First-principles data

cyclo[C(CH2CH3)CH2CH2CH2CH2CH2]_ads → cyclo[C(CH2CH3)CH2CH2CH2CH2CH]_ads + H_ads at the molybdenum (111) surface by rev-vdW-DF2 => r(C···H) of the scissile bond in the transition structure 1.48 Å, ν‡ (magnitude of the imaginary frequency, fixed slab) 863 cm^-1, net Bader charge of the adsorbate at the transition state -0.66 e, ZPE(TS) − ZPE(reactant state) -0.13 eV
the reaction CH3C(O)CHCCHC* → CH2C(O)CHCCHC* + H* on Ir(111) by rev-vdW-DF2 => r(C···H) of the scissile bond in the transition structure 1.46 Å, ν‡ (magnitude of the imaginary frequency, fixed slab) 789 cm^-1, net Bader charge of the adsorbate at the transition state -0.80 e, ZPE(TS) − ZPE(reactant state) -0.15 eV
the reaction CH3C(CH3)C(CH3)CH3* → CH3C(CH2)C(CH3)CH3* + H* on Ru(10-11) by rev-vdW-DF2 => r(C···H) of the scissile bond in the transition structure 1.40 Å, ν‡ (magnitude of the imaginary frequency, fixed slab) 554 cm^-1, net Bader charge of the adsorbate at the transition state -0.28 e, ZPE(TS) − ZPE(reactant state) -0.12 eV
CHCHCHC* dissociation to CCHCHC* + H* on the NiAl(110) surface exposing both Al and Ni by rev-vdW-DF2 => r(C···H) of the scissile bond in the transition structure 1.84 Å, ν‡ (magnitude of the imaginary frequency, fixed slab) 578 cm^-1, net Bader charge of the adsorbate at the transition state -2.00 e, ZPE(TS) − ZPE(reactant state) -0.16 eV
*CH3N(CH3)CH2C(CH3)(O)O + *O → *CH3N(CH3)CHC(CH3)(O)O + *OH on Cu(111) by rev-vdW-DF2 => r(C···H) of the scissile bond in the transition structure 1.38 Å, H-O separation at the saddle point for the nascent bond 1.21 Å, ν‡ (magnitude of the imaginary frequency, fixed slab) 1252 cm^-1, net Bader charge of the adsorbate at the transition state -1.58 e, ZPE(TS) − ZPE(reactant state) -0.22 eV
the reaction Mo(N(CH3)2)* → Mo(CH3NCH2)* + H* on Si-terminated tetragonal MoSi2(112) by rev-vdW-DF2 (remark: the barrier may be too low, as DFT didn't follow the whole path) => r(C···H) of the scissile bond in the transition structure 1.61 Å, ν‡ (magnitude of the imaginary frequency, fixed slab) 915 cm^-1, net Bader charge of the adsorbate at the transition state -0.43 e, ZPE(TS) − ZPE(reactant state) -0.15 eV
the reaction CH2CHCHCH2* → CH2CHCHCH* + H* on N/Ti-terminated TiN(100) by rev-vdW-DF2 => r(C···H) of the scissile bond in the transition structure 1.58 Å, ν‡ (magnitude of the imaginary frequency, fixed slab) 1110 cm^-1, net Bader charge of the adsorbate at the transition state -0.22 e, ZPE(TS) − ZPE(reactant state) -0.12 eV
transfer of one hydrogen atom from adsorbed CH2N to the Mo/N-terminated β-Mo2N(001) surface to leave adsorbed HCN by rev-vdW-DF2 => r(C···H) of the scissile bond in the transition structure 1.74 Å, ν‡ (magnitude of the imaginary frequency, fixed slab) 639 cm^-1, net Bader charge of the adsorbate at the transition state -1.24 e, ZPE(TS) − ZPE(reactant state) -0.16 eV
elementary step cyclo[CCCH2CHCHCHCH2CH]* + O* -> cyclo[CCCH2CHCHCCH2CH]* + OH* on the Rh(211) surface by rev-vdW-DF2 => r(C···H) of the scissile bond in the transition structure 1.48 Å, H-O separation at the saddle point for the nascent bond 1.22 Å, ν‡ (magnitude of the imaginary frequency, fixed slab) 1573 cm^-1, net Bader charge of the adsorbate at the transition state -1.03 e, ZPE(TS) − ZPE(reactant state) -0.17 eV
elementary step *CHCCHCC → *CCCHCC + *H over Sc/Si-terminated ScSi(010) (lattice parameters ordered c < a < b) by rev-vdW-DF2 => r(C···H) of the scissile bond in the transition structure 1.80 Å, ν‡ (magnitude of the imaginary frequency, fixed slab) 672 cm^-1, net Bader charge of the adsorbate at the transition state -2.81 e, ZPE(TS) − ZPE(reactant state) -0.15 eV
the reaction CH3CH2C* → CH3CHC* + H* on Si-terminated NiSi2(111) by rev-vdW-DF2 => r(C···H) of the scissile bond in the transition structure 1.58 Å, ν‡ (magnitude of the imaginary frequency, fixed slab) 958 cm^-1, net Bader charge of the adsorbate at the transition state -1.59 e, ZPE(TS) − ZPE(reactant state) -0.17 eV
CH3NH* ⟶ CH2NH* + H* at the Si-terminated (011) facet of PtSi (lattice constants b < a < c) by rev-vdW-DF2 => r(C···H) of the scissile bond in the transition structure 1.72 Å, ν‡ (magnitude of the imaginary frequency, fixed slab) 697 cm^-1, net Bader charge of the adsorbate at the transition state -0.80 e, ZPE(TS) − ZPE(reactant state) -0.12 eV
elementary step C2H5* + * → CH3CH* + H* on Co(0001) by rev-vdW-DF2 => r(C···H) of the scissile bond in the transition structure 1.62 Å, ν‡ (magnitude of the imaginary frequency, fixed slab) 799 cm^-1, net Bader charge of the adsorbate at the transition state -0.41 e, ZPE(TS) − ZPE(reactant state) -0.12 eV
elementary step CH2CHC(O)CHCCHC* + * → CHCHC(O)CHCCHC* + H* on Ni(111) by rev-vdW-DF2 => r(C···H) of the scissile bond in the transition structure 1.76 Å, ν‡ (magnitude of the imaginary frequency, fixed slab) 851 cm^-1, net Bader charge of the adsorbate at the transition state -1.44 e, ZPE(TS) − ZPE(reactant state) -0.16 eV
the reaction Co(Me-amd)2* → Co(CH3NC(CH3)NCH2)(Me-amd)* + H* on Co/Si-terminated CoSi(100), Me-amd: N,N'-dimethylacetamidinate by rev-vdW-DF2 (remark: the barrier may be too low, as DFT didn't follow the whole path) => r(C···H) of the scissile bond in the transition structure 1.59 Å, ν‡ (magnitude of the imaginary frequency, fixed slab) 827 cm^-1, net Bader charge of the adsorbate at the transition state -1.25 e, ZPE(TS) − ZPE(reactant state) -0.14 eV
reaction cod* → cyclo[CH2CH2CHCHCH2CHCHCH]* + H* on Al/Ir-terminated IrAl(110), cod: 1,5-cyclooctadiene by rev-vdW-DF2 => r(C···H) of the scissile bond in the transition structure 1.64 Å, ν‡ (magnitude of the imaginary frequency, fixed slab) 906 cm^-1, net Bader charge of the adsorbate at the transition state -0.62 e, ZPE(TS) − ZPE(reactant state) -0.20 eV